{"formula": "tetragonal Ru2Al3", "sg": "I4/mmm", "case": "Os2Al3-type phase, stretched in the [110] direction under uniaxial stress conditions", "xc": "DFT (r2SCAN)", "bond distance r_Ru–Al (bond with the largest elongation, ε_tensile = 0%) [Å]": 2.512, "bond distance r_Ru–Al (bond with the largest elongation, ε_tensile = 1%) [Å]": 2.529, "bond distance r_Ru–Al (bond with the largest elongation, ε_tensile = 2.5%) [Å]": 2.555, "bond distance r_Ru–Al (bond with the largest elongation, ε_tensile = 5%) [Å]": 2.600, "bond distance r_Ru–Al (bond with the largest elongation, ε_tensile = 7.5%) [Å]": 2.647}